Calculated properties

Within optB88-vdW//rev-vdW-DF2, CH3CH2CH2(a) → CH3CH2CH(a) + H(a) on Ti5Si3(0001)-Si/Ti (remark: not checked against measurements; the program warned about an electronic state) is found to have a reaction energy relative to isolated adsorbed species, without coadsorbate interactions of -0.71 eV.
Within PBEsol on HSE06 geometries, a magnesium atom occupying an aluminum lattice site complexed with a silicon atom occupying an aluminum lattice site in corundum (aluminum oxide) (charge -1, spin 1/2, about C1 symmetry, nucleus: O with 3 Al at 1.79 to 1.92 Å, 2.35 Å from the atom with the most spin) (remark: this charge is never the stable one) is found to have an isotropic ¹⁷O HFCC of -103 MHz, a ¹⁷O dipolar hyperfine coupling T (A∥ = a_iso + 2T) of -12.3 MHz, a nuclear quadrupole coupling constant of ¹⁷O of 2.27 MHz and a spin-up minus spin-down electron count in the atom's Voronoi cell of 0.094 electrons.
Sc solute occupying a host-atom site in the Σ5 (310)/[001] symmetric tilt GB of fcc Cu (one Sc atom per 0.20 nm² of boundary, pulled along its normal at 0 K with the lateral lattice held, 40-site bicrystal 3.6 Å across at its narrowest with boundaries 12 Å apart, strain counted from the clean bicrystal's length, tension positive) was studied in GGA-PBEsol (remark: not fully relaxed), where its normal traction at 24% strain equals 12.7 GPa and its normal traction at 27% strain equals 12.9 GPa.
wurtzite AlN with 16.7% Ca and 16.7% Si on the cation sublattice ((0001) film at +3% biaxial strain, one quasi-random Al32Ca8Si8N48 cell, lowest unconstrained path found for polarization reversal in 48 formula units) was studied in HSE06 on r²SCAN+rVV10 geometries (remark: not checked against measurements), where its energy barrier to polarisation reversal, ΔEb equals 56.7 meV per formula unit.
the complex formation equilibrium [V(H2O)6]³⁺ + C3H2O4²⁻ ⇄ [V(C3H2O4)(H2O)4]⁺ + 2 H2O in aqueous medium (ligand, in any protonation state: malonate) was studied in r²SCAN-D4/SMD//B3LYP-D4 with no outer waters (remark: the same calculation in ωB97M-V/SMD missed its lab check; the method's mean absolute error on like measurements is 10.1 log units), where its log10 of the stability constant at 25 °C equals 27.6.
Sn substituted for Si at the (113) twin boundary in TiSi2 (C54 structure) (2.79 solute atoms per nm², with a the shortest axis and c the longest) was studied in r²SCAN + Landauer transport (remark: this method missed its lab check on pure metals' clean boundaries; may not be converged), where its solute contribution to the specific grain boundary resistance equals 0.24 fΩ m², its area-normalized resistance equals 1.91 fΩ m², its average electron reflection coefficient equals 53.4 % and its Landauer conductance per unit cross-sectional area equals 0.2796 ×10¹⁵ S/m².
wurtzite AlN with 4.17% Ga and 4.17% Gd on the cation sublattice (stress-free, one quasi-random Al44Ga2Gd2N48 cell) was studied in GGA-PBEsol (remark: the same calculation in r2SCAN+rVV10 missed its lab check), where its thickness-mode electromechanical coupling coefficient kt² equals 7.5 %.
Within rev-vdW-DF2, Al in place of one Ta atom 3.3 Å below the N-terminated ε-TaN(10-11) surface is found to have an Al z-coordinate relative to the top atoms of the clean slab (positive towards vacuum) of -3.19 angstrom, an Al off-centering distance of 0.18 angstrom, a distance between Al and the closest N atom of 1.93 angstrom, a distance between Al and the closest Ta atom of 2.77 angstrom, an AIM atomic charge q_Al of 2.16 e and a maximum displacement of the host atoms of 0.15 angstrom.
thermal ALD of Ir on Ir(211) using CpIr(COD) and O2 (doses: 10 Pa for 2 s then 100 Pa for 10 s, with 5 s purges, cod: 1,5-cyclooctadiene) was studied in a mean-field microkinetic model on optB88-vdW//rev-vdW-DF2 (worse than guessing on published processes) (remark: this model missed its lab check; every site acts as a step edge in the model; the precursor already loosens a ligand as it lands; the model has no sink for the precursor's carbon, so any that stays limits growth; no sign that the precursor is stable; crowding rests on a rough rule; near this end, the outcome rests on a by-product's vapour pressure, which is very unsure; near this end, etching may be this functional's error), where its ALD window upper limit (scan range 50–400 °C) equals 375 °C.
The band of the W-Cl stretch of Cl bonded to W (one mode per cell) at the reacting site after the step WCl4* → WCl3* + Cl* (earlier: WCl5 dissociates at its bond to Cl) on bare Ru(0001) (1.0 nm² cell) was studied in rev-vdW-DF2 (remark: not checked against measurements; the product may have lower forms), where its IR intensity per cell from the dynamic dipole normal to the surface equals 25 km/mol.
Within PBEsol ΔSCF on r²SCAN geometries, a beryllium atom occupying a gallium lattice site complexed with a silicon atom occupying an indium lattice site in CuAu-I ordered In0.5Ga0.5As (P-4m2, tetragonal) (In and Ga in alternate (001) planes (the real alloy is mostly random), charge 0, atom: Si with 4 As at 2.40 to 2.42 Å, part of the defect) (remark: such values missed their lab check; one k-point can split like atoms by about 0.3 eV; the frozen core may make Si's shifts 10 to 20% too large) is found to have a Si 2p XPS chemical shift vs. Si on the Ga site (q = +1) of -0.31 eV.
orthorhombic WPt2 (Immm, orthorhombic) was studied in GGA-PBEsol (remark: not checked against measurements), where its G/A (ballistic) across (111) equals 1.05 ×10¹⁵ S/m² and its ballistic conductance per area, mean over all planes equals 0.859 ×10¹⁵ S/m².
Within transition-state theory with Eckart tunneling on r²SCAN-D4//ωB97X-D3(BJ), the gas-phase protolysis SiF(OH)3 + H2O → Si(OH)4 + HF (remark: the same calculation in ωB97M-V missed its lab check on rates) is found to have a log10 of the high-pressure-limit rate constant (cm³ molecule⁻¹ s⁻¹) at 100 °C of -27.0, a log10 of the high-pressure-limit rate constant (cm³ molecule⁻¹ s⁻¹) at 200 °C of -24.4, a log10 of the high-pressure-limit rate constant (cm³ molecule⁻¹ s⁻¹) at 300 °C of -22.6 and a log10 of the high-pressure-limit rate constant (cm³ molecule⁻¹ s⁻¹) at 400 °C of -21.4.
Within DD-r²SCAN, Hf on Si's site next to N on O's site in alpha-quartz SiO2 (P3221) (in its lowest form at each charge) (remark: its two charges lie on unlike sites or axes; not checked against measurements) is found to have an E(2+/+) - E_VBM of 2.69 eV.
Within LAK on r²SCAN geometries, a Zn atom (bonded to 4 O; 3.95 Å from the defect) at an O vacancy holding one H (charge -1; as H on metal; the missing O was bonded to 1 In, 1 Ga and 1 Zn; nearest metals Ga at 1.5 Å, Zn at 1.9 Å, In at 2.0 Å, Zn at 3.4 Å and Zn at 3.7 Å) in amorphous oxide with a metal composition of In:Ga:Zn = 2:1:2 (remark: such values missed their lab check; a learned potential made the glass; it may ionize in a larger cell; metals trap two of the electrons, and in HSE06 such forms are almost never as stable as charge +1) is found to have a ⁶⁷Zn quadrupole coupling constant (C_Q) of -25.0 MHz.
Within spin-polarized r²SCAN+rVV10 on geometries relaxed without spin, a short-circuited Ti(0001)/wurtzite Zn0.67Mg0.33O(0001)/Ti(0001) capacitor (8 cation planes thick, ordered alloy with zigzag chains of the rarer cation, hcp Ti strained to fit the film, single domain) (remark: the same calculation in HSE06 missed its lab check; an electrode reconstructed; an interface reacted; a band edge is near the Fermi level in r2SCAN+rVV10, so carriers may spill into the film) is found to have an electron barrier height for polarization directed away from the interface of -0.49 eV, an electron barrier height for polarization directed toward the interface of -0.23 eV, a Schottky barrier for holes ΦBp (P away from the contact) of 2.63 eV and a hole injection barrier at the electrode to which the polarization points of 2.36 eV.